{"compound": "Ti₂ThO₆", "space_group": "C2/m", "system": "element: Th", "method": "r2SCAN, harmonic", "square root of the one-axis MSD of thorium atoms at 298 K calculated with the r²SCAN functional [Å]": 0.099}